At the r2SCAN+rVV10 level, NiCoTe3 in Cmc21 (remark: the magnetic order is undecided) shows a largest atomic moment of 0.96 μB, a magnetisation of 0.12 T, a size of the spin polarisation at Fermi level of 21 % and a lead of parallel spins over the best other order of 3 meV per magnetic atom.
At the r2SCAN+U level, CdNiO2 in Fd-3m shows a largest atomic moment of 1.70 μB, a magnetisation of 0.00 T and a lead of parallel spins over the best other order of -6 meV per magnetic atom.
At the r2SCAN+U level, Ru2VO4F2 in Pbcn (remark: the magnetic order is undecided) shows a largest atomic moment of 1.44 μB, a magnetisation of 0.00 T, a size of the spin polarisation at Fermi level of 0.00 % and a lead of parallel spins over the best other order of -39 meV per magnetic atom.
According to r2SCAN+rVV10, Cu2Mn3Te4 in I-42m has a largest atomic moment of 4.26 μB, a magnetisation of 0.00 T and a lead of parallel spins over the best other order of -230 meV per magnetic atom.
According to r²SCAN, Mn4Rh2IrGa in I-4m2 has a largest atomic moment of 3.76 μB, a magnetisation of 0.00 T, a size of the spin polarisation at Fermi level of 0.00 % and a lead of parallel spins over the best other order of -228 meV per magnetic atom.
At the r2SCAN+U+rVV10 level, Nb2VO7 in C2 (remark: the magnetic order is undecided) shows a largest atomic moment of 0.74 μB, a magnetisation of 0.09 T and a lead of parallel spins over the best other order of 0.0 meV per magnetic atom.
According to r2SCAN+U, NiGaO3 in Pnma (remark: the magnetic order is undecided) has a largest atomic moment of 1.70 μB, a magnetisation of 0.08 T, a size of the spin polarisation at Fermi level of 100 % and a lead of parallel spins over the best other order of -8 meV per magnetic atom.
According to r²SCAN, CoNi3Be4 in R3 has a largest atomic moment of 0.88 μB, a magnetisation of 0.00 T, a size of the spin polarisation at Fermi level of 0.00 % and a lead of parallel spins over the best other order of -5 meV per magnetic atom.
At the HSE level, Ni2NbO5 in Pbcn (remark: the magnetic order is undecided) shows a largest atomic moment of 1.69 μB, a magnetisation of 0.00 T and a lead of parallel spins over the best other order of -48 meV per magnetic atom.
At the r2SCAN+rVV10 level, TiNb3Te6 in P6322 (remark: the magnetic order is undecided) shows a largest atomic moment of 0.96 μB, a magnetisation of 0.05 T, a size of the spin polarisation at Fermi level of 77 % and a lead of parallel spins over the best other order of 4 meV per magnetic atom.
At the r²SCAN level, FeRe2N3 in P4/mmm shows a largest atomic moment of 2.85 μB, a magnetisation of 0.00 T, a size of the spin polarisation at Fermi level of 0.00 % and a lead of parallel spins over the best other order of -117.9 meV per magnetic atom.
At the r²SCAN level, Ti6Fe4GeC6As in Pmm2 shows a largest atomic moment of 2.17 μB, a magnetisation of 0.00 T, a size of the spin polarisation at Fermi level of 0.00 % and a lead of parallel spins over the best other order of -61 meV per magnetic atom.
At the r2SCAN+U level, Ni2IrO5 in Pc shows a largest atomic moment of 1.61 μB, a magnetisation of 0.29 T and a size of the spin polarisation at Fermi level of 96 %.
At the r2SCAN+rVV10 level, V2MoS6 in P63/mcm (remark: the magnetic order is undecided) shows a largest atomic moment of 0.61 μB, a magnetisation of 0.12 T, a size of the spin polarisation at Fermi level of 73 % and a lead of parallel spins over the best other order of 0.0 meV per magnetic atom.
According to r2SCAN+rVV10, Mg2Fe2Se5 in P2/c has a largest atomic moment of 3.24 μB and a lead of parallel spins over the best other order of -369 meV per magnetic atom.
At the r²SCAN level, CoNi2Ge2 in C2/m shows a largest atomic moment of 0.61 μB, a magnetisation of 0.00 T and a size of the spin polarisation at Fermi level of 0.00 %.